Computed values

compound  case  functional  remark  A_iso(²⁹Si) [MHz]  ²⁹Si anisotropic HFCC A_aniso (A∥ = A_iso + 2A_aniso) [MHz]
c-silicon  Al-Ga pair (Al_{Si}–Ga_{Si}), charge -1, spin 1/2, about C3v symmetry, nucleus: Si with 3 Si at 2.34 to 2.36 Å and 1 Ga at 2.37 Å, 2.37 Å from the atom with the most spin, mean of 3 alike  HSE  the isotropic part lacks core polarization  -4.26  -2.94